Simulation summary

crystal & space group & theory & color coordinate L* & CIELAB red-green coordinate a* & CIE b* & chroma (C*ab) \\
\hline
Ir2AuIn4 & R-3m, rhombohedral & r²SCAN & 79 & 0.00 & -1 & 1 \\
Mg5InSn2 & Immm, orthorhombic & r²SCAN & 89 & 1 & -2 & 2 \\
Sr2MgIr3Ga4 & P-4m2, tetragonal & r²SCAN & 80 & 2 & 1 & 2 \\
Nb5Ru6Al & Immm, orthorhombic & r²SCAN & 81 & -1 & 1 & 1 \\
CaScAgAu & F-43m, cubic & r²SCAN & 77 & 1 & 10 & 10 \\
Y3Rh9Si2Bi3 & P-62m & r²SCAN & 78 & 0.00 & 5 & 5 \\
Zn7Al & I4/mmm & r²SCAN & 95 & 3 & 12 & 12 \\
La2RhAgZn4 & Amm2, orthorhombic & r²SCAN & 80 & -2 & 4 & 4 \\